Computed values

compound, space group, system, method, remark, result
MoW2O6, P-31m, -, LAK, -, density of states N(E) averaged over approximately E_F ± 0.2 eV 0.392 states/eV per atom
PtSrGe3, I4mm, -1.5% (001) biaxial strain, rSCAN, -, density of states N(E) averaged over approximately E_F ± 0.2 eV 0.309 states/eV per atom
ZnGeAs2, P-4m2, -, PBEsol+D3, -, density of states N(E) averaged over approximately E_F ± 0.2 eV 0.056 states/eV per atom
InPtU, P-62m, -, r2SCAN meta-GGA, -, density of states N(E) averaged over approximately E_F ± 0.2 eV 1.141 states/eV per atom; spin polarization near the Fermi level 62.05 %; maximum spin magnetic moment on a single atom 2.374 μB
V2WHfC4, C2/m, -, BEEF-vdW, -, density of states N(E) averaged over approximately E_F ± 0.2 eV 0.449 states/eV per atom
α-Cr, -, -, TPSS, -, density of states N(E) averaged over approximately E_F ± 0.2 eV 0.680 states/eV per atom; average Fermi velocity 5.394 10⁵ m/s
PdIrCa, Imma, at the lattice parameters of CaIrNi, BLYP, -, density of states N(E) averaged over approximately E_F ± 0.2 eV 0.589 states/eV per atom
Sn2Y, P6/mmm, -, BLYP, -, density of states N(E) averaged over approximately E_F ± 0.2 eV 0.709 states/eV per atom; average Fermi velocity 5.723 10⁵ m/s
A15 Ta3Au, Pm-3n, -2.4% uniaxial strain along [110], TASK, -, density of states N(E) averaged over approximately E_F ± 0.2 eV 1.190 states/eV per atom
Sn5Ag3, Pmmm, -, optB88-vdW, doubtful, density of states N(E) averaged over approximately E_F ± 0.2 eV 0.335 states/eV per atom
RuPu, Pm-3m, uniaxially strained by +0.8% along [110], r2SCAN meta-GGA, doubtful, "density of states N(E) averaged over approximately E_F ± 0.2 eV 1.595 states/eV per atom; average Fermi velocity 2.210 10⁵ m/s; spin polarization near the Fermi level 66.47 %; maximum spin magnetic moment on a single atom 4.639 μB; E_strained − E_unstrained 0.213 meV atom⁻¹; σ (uniaxial, tension positive) 0.463 GPa"
CrTa2Te6, C2/m, -, HSE06 hybrid DFT, -, density of states N(E) averaged over approximately E_F ± 0.2 eV 0.301 states/eV per atom; spin polarization near the Fermi level 35.23 %; maximum spin magnetic moment on a single atom 3.388 μB
Cs2La2Bi2S, I4/mmm, on the lattice of Cs2Lu2Bi2S, HSE06 hybrid DFT, -, density of states N(E) averaged over approximately E_F ± 0.2 eV 0.260 states/eV per atom
K2MnFCl4, P4/mmm, -, r2SCAN meta-GGA, -, density of states N(E) averaged over approximately E_F ± 0.2 eV 0.277 states/eV per atom; spin polarization near the Fermi level 100 %; maximum spin magnetic moment on a single atom 3.890 μB
ZnCu3Te4, P-43m, -, MVS, -, density of states N(E) averaged over approximately E_F ± 0.2 eV 0.563 states/eV per atom
WGe2, I4/mmm, +3.6% (001) biaxial strain, MS0, -, density of states N(E) averaged over approximately E_F ± 0.2 eV 0.224 states/eV per atom; average Fermi velocity 4.052 10⁵ m/s; E_strained − E_unstrained 59.27 meV atom⁻¹; avg. in-plane stress (+ = tension) 14.68 GPa
Sc2FeGaC, P4/mmm, -, PBEsol+SOC, -, density of states N(E) averaged over approximately E_F ± 0.2 eV 0.634 states/eV per atom
MoTaSi2, R-3m, -, DFT (PBEsol), -, density of states N(E) averaged over approximately E_F ± 0.2 eV 0.892 states/eV per atom; average Fermi velocity 3.768 10⁵ m/s
FeCo2Ga, P4/mmm, -, PBEsol+SOC, -, density of states N(E) averaged over approximately E_F ± 0.2 eV 0.473 states/eV per atom; maximum spin magnetic moment on a single atom 2.712 μB; maximum on-site orbital magnetic moment (absolute value) 0.057 μB
Au3In2, P-3m1, -, HSE06 hybrid DFT, -, density of states N(E) averaged over approximately E_F ± 0.2 eV 0.225 states/eV per atom
VSe3, Cmcm, at p = 1 GPa, TPSS, -, density of states N(E) averaged over approximately E_F ± 0.2 eV 0.405 states/eV per atom
Al2NiRh, Fm-3m, -, DFT-LDA, -, density of states N(E) averaged over approximately E_F ± 0.2 eV 0.587 states/eV per atom; average Fermi velocity 5.079 10⁵ m/s
cubic Laves phase Ir2U, -, -, r2SCAN+SOC, -, density of states N(E) averaged over approximately E_F ± 0.2 eV 1.241 states/eV per atom; maximum spin magnetic moment on a single atom 1.741 μB; maximum on-site orbital magnetic moment (absolute value) 0.983 μB
Pt4SiGe3, Pmm2, -, r2SCAN meta-GGA, -, density of states N(E) averaged over approximately E_F ± 0.2 eV 0.778 states/eV per atom
CdAl2Co4Mn, Pmmm, -, AM05, -, density of states N(E) averaged over approximately E_F ± 0.2 eV 0.703 states/eV per atom; spin polarization near the Fermi level 15.86 %; maximum spin magnetic moment on a single atom 2.773 μB
FeCoPt2, P4/mmm, -, DFT (PBEsol), -, "density of states N(E) averaged over approximately E_F ± 0.2 eV 0.774 states/eV per atom; average Fermi velocity 3.846 10⁵ m/s; spin polarization near the Fermi level -43.08 %; maximum spin magnetic moment on a single atom 2.974 μB; E_MAE (easy axis > 0) 0.823 meV atom⁻¹; volumetric magnetocrystalline anisotropy K_mc (positive for easy axis, negative for easy plane) 10.02 MJ/m³"
Ni4In3Sn2Sb, P3m1, -2.4% biaxial strain in the (0001) plane, r2SCAN-L, -, density of states N(E) averaged over approximately E_F ± 0.2 eV 0.367 states/eV per atom
Pb6SiGeO2, P4/mmm, at the lattice parameters of Ca6SiGeO2, DFT-LDA, -, density of states N(E) averaged over approximately E_F ± 0.2 eV 0.179 states/eV per atom
Zn2PdIr2FeTi2, P-4m2, -, DFT-LDA, -, density of states N(E) averaged over approximately E_F ± 0.2 eV 0.201 states/eV per atom
HgSbAs, R3m, -, TM, -, density of states N(E) averaged over approximately E_F ± 0.2 eV 0.236 states/eV per atom; average Fermi velocity 6.331 10⁵ m/s
SnGe5Pb2, Pmm2, -0.75% uniaxial strain along [001], MS1, -, density of states N(E) averaged over approximately E_F ± 0.2 eV 0.128 states/eV per atom
Sc4PtCu2Ga, R-3m, -, vdW-DF-cx, -, density of states N(E) averaged over approximately E_F ± 0.2 eV 0.739 states/eV per atom